Calculated properties

ZrRhCu₂ (space group I4/mmm) by DFT (r2SCAN) => electron phonon coupling lambda 0.25, three lowest branches share of lambda 57 %, superconducting temperature 0.00 K, superconducting temperature anisotropic 0.00 K, Sommerfeld coefficient with phonon enhancement 4.0 mJ/(K² mol of formula units), states of both spins at Fermi level 0.34 per eV per atom
Sc₃MgO (space group Pm3̄m) by DFT (r2SCAN) => electron phonon coupling lambda 0.21, three lowest branches share of lambda 11 %, superconducting temperature 0.00 K, superconducting temperature anisotropic 0.00 K, Sommerfeld coefficient with phonon enhancement 7.3 mJ/(K² mol of formula units), states of both spins at Fermi level 0.51 per eV per atom